DFT results

compound & space group & theory & relative energy of the rutile phase [meV atom⁻¹] \\
\hline
lead dioxide (PbO$_2$) & Fm$\bar{3}$m & r²SCAN & -120 \\
SrI2-type calcium chloride & - & r²SCAN & -4 \\